DFT results

Q: What does B3LYP-D4/C-PCM give for H3O⁺-mediated V–O bond hydrolysis in VO(OH)2–OVO(OH)2 (V2O5 cluster model) in aqueous solution (microsolvated by 3 additional H2O, c(etchant) = 1 mol/L, bond hydrolysis) (remark: this method missed its lab check; probably too high, as the hydronium must stay beside the bond; the metal has fewer neighbors than in many solids, so may react far more easily than its film; the metal may hold too few waters; ωB97M-V's barriers on metals are below measured ones; forms with a further bridge, which can be much lower, were left out)?
A: The Gibbs free energy increase at 25 °C between the two points that define the ωB97M-V barrier is 66.7 kJ mol⁻¹.

Q: What does B3LYP-D4/C-PCM give for the aqueous HF + H3O⁺ etch step on an oxidized Hf nitride surface (cluster Hf(OH)3-NHHf(OH)3, Hf-N bond broken) (3 additional explicit water molecules, 1 M preassociated etchant, incoming ligand binds to the metal first) (remark: this method missed its lab check; rough, as its top isn't a saddle; the metal has fewer neighbors than in many solids, so may react far more easily than its film; the metal may hold too few waters; ωB97M-V's barriers on metals are below measured ones; forms with a further bridge, which can be much lower, were left out)?
A: The Gibbs free energy increase at 25 °C between the two points that define the ωB97M-V barrier is 53.0 kJ mol⁻¹.

Task: estimate the B3LYP-D4/C-PCM result for the aqueous cleavage of the Sn-O bond of Sn(CH3)(OH)2-OSn(OH)2CH3 (a cluster model of a tin-oxo resist) by HF2⁻ with NH4⁺ (3 further explicit waters, etchant at 1 mol/L, its parts already together, a path on which the metal first binds the new group) (remark: this method missed its lab check; the metal has fewer neighbors than in many solids, so may react far more easily than its film; the metal may hold too few waters; ωB97M-V's barriers on metals are below measured ones; forms with a further bridge, which can be much lower, were left out).
Answer: Gibbs free energy increase at 25 °C between the two points that define the ωB97M-V barrier 40.2 kJ mol⁻¹

Q: What does B3LYP-D4/C-PCM give for aqueous-phase rupture of the Ga–O linkage in Ga(OH)2(H2O)-OGa(OH)2(H2O), a cluster mimicking Ga2O3, by HF2⁻ in the presence of NH4⁺ (3 additional explicit water molecules, 1 M preassociated etchant, incoming ligand binds to the metal first) (remark: this method missed its lab check; the metal has fewer neighbors than in many solids, so may react far more easily than its film; the metal may hold too few waters; ωB97M-V's barriers on metals are below measured ones; forms with a further bridge, which can be much lower, were left out)?
A: The Gibbs free energy increase at 25 °C between the two points that define the ωB97M-V barrier is 27.3 kJ mol⁻¹.

Q: What does B3LYP-D4/C-PCM give for Si(OH)2F–CH3 + OH⁻(aq) (Si–C cleavage, low-k SiCOH cluster model) (plus 3 explicit H2O, etchant conc. 1 M, proceeding associatively) (remark: this method missed its lab check)?
A: The Gibbs free energy increase at 25 °C between the two points that define the ωB97M-V barrier is 164.9 kJ mol⁻¹.

Q: What does B3LYP-D4/C-PCM give for Ge–H oxidation in GeH2(SiH3)–H (SiGe model cluster) by HO2⁻(aq) (3 additional explicit water molecules, 1 M etchant, single-step oxidation) (remark: this method missed its lab check; B3LYP-D4 and ωB97M-V disagree, so the saddle may be misplaced; ωB97M-V's barriers for Ge and SiGe are far above those from measured etch rates)?
A: The Gibbs free energy increase at 25 °C between the two points that define the ωB97M-V barrier is 107.0 kJ mol⁻¹.

Q: What does B3LYP-D4/C-PCM give for H3PO4-promoted Si–N hydrolysis of the silicon nitride model cluster Si(NH2)2F-NH2 in water (plus 3 explicit H2O, etchant conc. 1 M, proceeding associatively) (remark: this method missed its lab check; ωB97M-V's Si-N barriers are far below those from measured etch rates)?
A: The Gibbs free energy increase at 25 °C between the two points that define the ωB97M-V barrier is 98.1 kJ mol⁻¹.

Task: estimate the B3LYP-D4/C-PCM result for the aqueous cleavage of the Si-N bond of Si(OH)3-NHSi(CH3)3 (a cluster model of SiCN) by OH⁻ (3 further explicit waters, etchant at 1 mol/L, associative path) (remark: this method missed its lab check; ωB97M-V's Si-N barriers are far below those from measured etch rates).
Answer: Gibbs free energy increase at 25 °C between the two points that define the ωB97M-V barrier 75.9 kJ mol⁻¹

Q: What does B3LYP-D4/C-PCM give for the cleavage of the Ge–O bond by HF in water for the Ge(OH)3-OSi(OH)3 cluster model of oxidized SiGe (plus 3 explicit H2O, etchant conc. 1 M, proceeding associatively) (remark: this method missed its lab check)?
A: The Gibbs free energy increase at 25 °C between the two points that define the ωB97M-V barrier is 19.1 kJ mol⁻¹.

Task: estimate the B3LYP-D4/C-PCM result for the aqueous cleavage of the Si-O bond of Si(CH2SiH3)(OH)2-OSiH3 (a cluster model of a low-k film or a silane's monolayer) by H3PO4 (plus 3 explicit H2O, etchant conc. 1 M, proceeding associatively) (remark: this method missed its lab check).
Answer: Gibbs free energy increase at 25 °C between the two points that define the ωB97M-V barrier 79.7 kJ mol⁻¹

Q: What does B3LYP-D4/C-PCM give for Si-O bond scission in Si(CH3)3-OSiH3 (low-k SiCOH cluster model) by aqueous HF2⁻ in the presence of NH4⁺ (microsolvated by 3 additional H2O, c(preassociated etchant) = 1 mol/L, direct path without an adduct) (remark: this method missed its lab check)?
A: The Gibbs free energy increase at 25 °C between the two points that define the ωB97M-V barrier is 93.9 kJ mol⁻¹.

Task: estimate the B3LYP-D4/C-PCM result for the acid hydrolysis of the Si–C bond in Si(OH)3-CH2SiH3 (a cluster model of SiC or SiCO) by H3O⁺ in aqueous solution (direct reaction in 1 M etchant without forming an adduct, 6 extra explicit solvent waters) (remark: this method missed its lab check; probably too high, as the hydronium must stay beside the bond).
Answer: Gibbs free energy increase at 25 °C between the two points that define the ωB97M-V barrier 151.4 kJ mol⁻¹

Task: estimate the B3LYP-D4/C-PCM result for the aqueous cleavage of the In-O bond of In(OH)2(H2O)-OIn(OH)2(H2O) (a cluster model of In2O3) by HF (3 further explicit waters, etchant at 1 mol/L, a path on which the metal first binds the new group) (remark: this method missed its lab check; the metal has fewer neighbors than in many solids, so may react far more easily than its film; the metal may hold too few waters; ωB97M-V's barriers on metals are below measured ones; forms with a further bridge, which can be much lower, were left out).
Answer: Gibbs free energy increase at 25 °C between the two points that define the ωB97M-V barrier 45.2 kJ mol⁻¹

Task: estimate the B3LYP-D4/C-PCM result for the aqueous oxidation of the Ge-Si bond of GeH-Si at a corner of a ten-atom cage cut from silicon and capped with H, as on a (111) face, with Si elsewhere (a cluster model of SiGe) by HO2⁻ (3 additional explicit water molecules, 1 M etchant, stepwise oxidation) (remark: this method missed its lab check; ωB97M-V's barriers for Ge and SiGe are far above those from measured etch rates).
Answer: Gibbs free energy increase at 25 °C between the two points that define the ωB97M-V barrier 45.2 kJ mol⁻¹

Q: What does B3LYP-D4/C-PCM give for H3O⁺-mediated Si–O bond hydrolysis in SiF3–OSi(OH)F2 (SiO2 cluster model) in aqueous solution (plus 3 explicit H2O, etchant conc. 1 M, proceeding associatively) (remark: this method missed its lab check; probably too high, as the hydronium must stay beside the bond)?
A: The Gibbs free energy increase at 25 °C between the two points that define the ωB97M-V barrier is 66.4 kJ mol⁻¹.

Task: estimate the B3LYP-D4/C-PCM result for the aqueous cleavage of the Si-H bond of Si(BH3⁻)(SiH3)(OH)-H (a cluster model of silicon with boron) by HF2⁻ (direct reaction in 1 M etchant without forming an adduct, 3 extra explicit solvent waters) (remark: this method missed its lab check; continuum solvation is poor at so high a charge).
Answer: Gibbs free energy increase at 25 °C between the two points that define the ωB97M-V barrier 111.2 kJ mol⁻¹

Q: What does B3LYP-D4/C-PCM give for H3O⁺-mediated Sn–O bond hydrolysis in Sn(OH)3–OSn(OH)3 (SnO2 cluster model) in aqueous solution (microsolvated by 2 additional H2O, c(etchant) = 1 mol/L, bond hydrolysis) (remark: this method missed its lab check; the metal has fewer neighbors than in many solids, so may react far more easily than its film; the metal may hold too few waters; ωB97M-V's barriers on metals are below measured ones; forms with a further bridge, which can be much lower, were left out)?
A: The Gibbs free energy increase at 25 °C between the two points that define the ωB97M-V barrier is 51.3 kJ mol⁻¹.

Task: estimate the B3LYP-D4/C-PCM result for Si-O bond scission in Si(CH3)3-OSiH3 (low-k SiCOH cluster model) by aqueous OH⁻ in the presence of N(CH3)4⁺ (microsolvated by 3 additional H2O, c(preassociated etchant) = 1 mol/L, associative path) (remark: this method missed its lab check).
Answer: Gibbs free energy increase at 25 °C between the two points that define the ωB97M-V barrier 79.4 kJ mol⁻¹

Task: estimate the B3LYP-D4/C-PCM result for the cleavage of the Si–O bond by HF in water for the Si(OH)3-OGe(OH)3 cluster model of oxidized SiGe (plus 3 explicit H2O, etchant conc. 1 M, proceeding associatively) (remark: this method missed its lab check).
Answer: Gibbs free energy increase at 25 °C between the two points that define the ωB97M-V barrier 45.0 kJ mol⁻¹

Q: What does B3LYP-D4/C-PCM give for HF-mediated In–P bond scission in the InP model cluster In(OH)2(H2O)-PH2 in water (no further explicit waters, etchant at 1 mol/L, a path on which the metal first binds the new group) (remark: this method missed its lab check; the metal has fewer neighbors than in many solids, so may react far more easily than its film; the metal may hold too few waters; ωB97M-V's barriers on metals are below measured ones)?
A: The Gibbs free energy increase at 25 °C between the two points that define the ωB97M-V barrier is 98.8 kJ mol⁻¹.

Q: What does B3LYP-D4/C-PCM give for the hydrolytic cleavage in water of the germanium–hydrogen bond of germanium modeled as a GeH(GeH3)F–H cluster (pure water, 3 explicit water molecules added, via the associative pathway) (remark: this method missed its lab check; ωB97M-V's barriers for Ge and SiGe are far above those from measured etch rates)?
A: The Gibbs free energy increase at 25 °C between the two points that define the ωB97M-V barrier is 141.6 kJ mol⁻¹.

Q: What does B3LYP-D4/C-PCM give for neutral Si–N bond hydrolysis in Si(OH)3–N(CH3)2 (SiCN cluster model) in water (pure water, 3 explicit water molecules added, via the associative pathway) (remark: this method missed its lab check; ωB97M-V's Si-N barriers are far below those from measured etch rates)?
A: The Gibbs free energy increase at 25 °C between the two points that define the ωB97M-V barrier is 47.4 kJ mol⁻¹.

Task: estimate the B3LYP-D4/C-PCM result for the aqueous cleavage of the Ge-S bond of Ge(OH)3-SGeH3 (a cluster model of sulfur-passivated germanium) by acid hydrolysis with H3O⁺ (plus 3 explicit H2O, etchant conc. 1 M, proceeding associatively) (remark: this method missed its lab check; probably too high, as the hydronium must stay beside the bond).
Answer: Gibbs free energy increase at 25 °C between the two points that define the ωB97M-V barrier 105.0 kJ mol⁻¹

Q: What does B3LYP-D4/C-PCM give for the reaction in water in which Br2 oxidizes the Si–H bond of SiH(SiH3)2–H (a molecular model of silicon) (3 additional explicit water molecules, 1 M etchant, single-step oxidation) (remark: this method missed its lab check; rough, as its top isn't a saddle)?
A: The Gibbs free energy increase at 25 °C between the two points that define the ωB97M-V barrier is 44.6 kJ mol⁻¹.

Q: What does B3LYP-D4/C-PCM give for the hydrolytic cleavage in water of the germanium–hydrogen bond of germanium modeled as a Ge(GeH3)3–H cluster (+3 explicit H2O, pure H2O, direct, no adduct) (remark: this method missed its lab check; ωB97M-V's barriers for Ge and SiGe are far above those from measured etch rates)?
A: The Gibbs free energy increase at 25 °C between the two points that define the ωB97M-V barrier is 197.7 kJ mol⁻¹.

Q: What does B3LYP-D4/C-PCM give for H3PO4-mediated Si–O bond scission in the SiO2 model cluster SiF3-OSi(OSiH3)3 in water (plus 3 explicit H2O, etchant conc. 1 M, proceeding associatively) (remark: this method missed its lab check)?
A: The Gibbs free energy increase at 25 °C between the two points that define the ωB97M-V barrier is 37.2 kJ mol⁻¹.

Q: What does B3LYP-D4/C-PCM give for HF-mediated Si–O bond scission in the SiO2 model cluster Si(OH)2F-OSiH3 in water (plus 3 explicit H2O, etchant conc. 1 M, proceeding associatively) (remark: this method missed its lab check)?
A: The Gibbs free energy increase at 25 °C between the two points that define the ωB97M-V barrier is 45.3 kJ mol⁻¹.

Task: estimate the B3LYP-D4/C-PCM result for the aqueous cleavage of the Si-O bond of Si(C3H7)(OH)2-OSiH3 (a cluster model of a low-k film or a silane's monolayer) by HF with H3O⁺ (microsolvated by 3 additional H2O, c(preassociated etchant) = 1 mol/L, associative path) (remark: this method missed its lab check).
Answer: Gibbs free energy increase at 25 °C between the two points that define the ωB97M-V barrier 70.9 kJ mol⁻¹

Q: What does B3LYP-D4/C-PCM give for Si–N bond rupture upon H3PO4 attack on the silicon nitride model compound Si(NH2)2F-N(SiH3)2 in aqueous media (plus 3 explicit H2O, etchant conc. 1 M, proceeding associatively) (remark: this method missed its lab check; probably overstates the barrier, as another protonated group would leave first; ωB97M-V's Si-N barriers are far below those from measured etch rates)?
A: The Gibbs free energy increase at 25 °C between the two points that define the ωB97M-V barrier is 39.6 kJ mol⁻¹.

Q: What does B3LYP-D4/C-PCM give for aqueous hydrolysis of the silicon–nitrogen bond by H2O in silicon nitride modeled as the Si(OH)3-NH2 cluster (pure water, 2 explicit water molecules added, via the associative pathway) (remark: this method missed its lab check; ωB97M-V's Si-N barriers are far below those from measured etch rates)?
A: The Gibbs free energy increase at 25 °C between the two points that define the ωB97M-V barrier is 61.1 kJ mol⁻¹.

Q: What does B3LYP-D4/C-PCM give for the bond-breaking attack of HF with H3O⁺ on the Si–Si bond of the Si model cluster SiH(SiH3)2-SiH3 in water (microsolvated by 3 additional H2O, c(preassociated etchant) = 1 mol/L, associative path) (remark: this method missed its lab check)?
A: The Gibbs free energy increase at 25 °C between the two points that define the ωB97M-V barrier is 167.3 kJ mol⁻¹.

Q: What does B3LYP-D4/C-PCM give for Si–O bond cleavage in SiF3-OSiH3 (a cluster model of SiO2) by OH⁻ in aqueous solution (plus 3 explicit H2O, etchant conc. 1 M, proceeding associatively) (remark: this method missed its lab check)?
A: The Gibbs free energy increase at 25 °C between the two points that define the ωB97M-V barrier is 66.0 kJ mol⁻¹.